Computed values

GeO₈Si₂W (I4̄2m, tetragonal) was studied in LDA (remark: doubtful: it includes the strain energy of another functional's geometry), where its SiGeO₄–SiWO₄ mixing energy (P4̄m2 endmembers as reference) equals 28.34 meV atom⁻¹.